Calculated properties

crystal	symmetry	system	method	remark	result
the aqueous oxidation of the Si-Si bond of SiH2(OH)-SiH3 (a cluster model of silicon) by peracetic acid with HF	-	3 further explicit waters, etchant at 1 mol/L, its parts already together, multistep oxidation	ωB97M-V/SMD//B3LYP-D4	this method missed its lab check; the change with temperature is unreliable	Gibbs free energy barrier at 80 °C (largest rise from the reactants or any preceding minimum) 96.6 kJ/mol; decadic logarithm of the Eyring–Polanyi rate per bond in s⁻¹ at 80 °C with the pre-formed etchant complex at 1 mol dm⁻³ -1.4
amorphous 1:2:1 indium-gallium-zinc oxide	-	O atom (bonded to 3 Ga at 1.83 to 1.99 Å), defect-free, quenched sample 6	LAK on r2SCAN geometries	such values missed their lab check; a learned potential made the glass	¹⁷O C_Q 5.35 MHz
decomposition of adsorbed SiH(CH$_3$)$_3$ to adsorbed SiH(CH$_3$)$_2$ and CH$_3$ over the iridium (111) surface with 7.8 preadsorbed CH$_3$ per square nanometer	-	1.03 nm² cell	r2SCAN+rVV10//rev-vdW-DF2	the same calculation in rev-vdW-DF2 missed its lab check on clean surfaces' barriers; only an estimate, as no saddle converged	activation energy from the adsorbed reactant 2.78 eV; E$_{TS}$ relative to the gas-phase reactant 2.44 eV; ΔE$_a$,app (covered − clean), with gas-phase reference states 1.99 eV
Ga-Zn-O in the amorphous phase (Ga:Zn at. ratio 1:1)	-	O atom (bonded to 1 Ga and 3 Zn; 3.03 Å from the defect) at an O vacancy (charge 0; the missing O was bonded to 2 Ga and 2 Zn; nearest metals Ga at 1.2 Å, Ga at 1.6 Å, Zn at 2.4 Å, Zn at 2.4 Å and Zn at 3.4 Å)	LAK on r2SCAN geometries	such values missed their lab check; a learned potential made the glass	¹⁷O C_Q -2.43 MHz
monoclinic HfO$_2$	P2$_1$/c	Si-Si pair (SiHf–SiHf), charge +1, spin 1/2, about C1 symmetry, nucleus: Si with 5 O at 1.70 to 1.89 Å, part of the defect, 1.75 Å from the atom with the most spin	r2SCAN on HSE06 geometries	-	N↑ − N↓ in the atom's Voronoi cell -0.007 electrons
oxygen-doped 4H-SiC (P6_3mc) with [O_Si] = 7.6×10²⁰ cm⁻³ (1.56% of that sublattice)	-	periodic array of neutral dopants, site beside 4 C (hexagonal), at the undoped r2SCAN lattice, site symmetry m	r2SCAN	not checked against measurements; another form is close in energy, and other methods may prefer it	average relative lattice constant change expected on relaxing the supercell 0.033 %; eigenstrain along the c axis -0.132 %; fractional change in lattice spacing normal to c if the supercell were relaxed 0.116 %; dopant-induced linear strain normalized to dopant density 0.44 Å^3; computed E$_g$(strained) − E$_g$(unstrained) for the dopant-induced lattice strain alone 0.013 eV
Ta$_2$C	P$\bar{3}$m1	vanadium diffusing by the vacancy mechanism, on Ta's site, paired with a vacancy of Ta, rich limits set by the pure elements or spontaneous vacancies, ignoring other compounds	optB86b-vdW on r2SCAN geometries	the same calculation in r2SCAN missed its lab check; diffusion in real samples may be far faster	activation energy for diffusion including vacancy formation in the tantalum-rich limit 8.51 eV; activation energy for diffusion including vacancy formation in the carbon-rich limit 7.52 eV
wurtzite AlN	P6$_3$mc	Cd atom occupying an Al lattice site (CdAl), charge 0, spin 1/2, about C3v symmetry, nucleus: Al with 4 N at 1.89 to 1.92 Å, 7.14 Å from the atom with the most spin	DD-PBE0 on HSE06 geometries	the isotropic part lacks core polarization	²⁷Al Fermi contact coupling A$_{iso}$ 1.82 MHz; ²⁷Al dipolar hyperfine coupling b (A$_∥$ = a$_{iso}$ + 2b) 0.47 MHz
beta-Si3N4	P63/m	Se on N's site, charge -2, spin 1/2, on the N site with 3 Si at a mean 1.74 Å, about C1 symmetry, nucleus: Si with 3 N at 1.78 to 1.85 Å and 1 Si at 2.45 Å, 3.03 Å from the atom with the most spin	DD-PBE0 on HSE06 geometries	this charge is never the stable one; the isotropic part lacks core polarization	isotropic ²⁹Si hyperfine parameter A$_{iso}$ 20.1 MHz; ²⁹Si anisotropic HFCC A$_{aniso}$ (A∥ = A$_{iso}$ + 2A_aniso) -9.03 MHz
the reaction Mo(HBr)(NH)Br3* → Mo(NH)Br3* + HBr* on Mo/N-terminated β-Mo2N(001)	-	-	optB88-vdW//rev-vdW-DF2	this method puts whole depositions too far uphill; the program warned about an electronic state	ΔE$_r$ (each adsorbed species calculated separately) -0.12 eV
Ru(0001) fully covered with fcc-site H	-	C atom (in a molecule with no bond to the surface; bonded to 3 C) of intact adsorbed benzaldehyde, coverage 0.99 per nm²	r2SCAN ΔSCF on r2SCAN+rVV10 geometries	its lab check passed, but had no case like this; a charge-transfer final state, so the main line may lie higher	E$_B$(C 1s) (E$_F$ = 0, calibrated to one experimental line) 284.28 eV
I-terminated Ge(100)-(2×1) (one I per dimer atom)	-	etch step F2(g) → F (on a further I) + F (on a further I), with none of the surface's bonds parted, and I-I formed (the first reaction of F2 near the Ge-Ge dimer bond of (*Ge)2(*GeI)GeI), 1.28 nm² cell	r2SCAN+rVV10	its k-points omit Γ, so the gap may be too wide	computed band gap of the thin slab before the reaction step, including surface states 1.13 eV; computed E$_{gap}$ (thin slab, incl. surface states, products adsorbed) 1.10 eV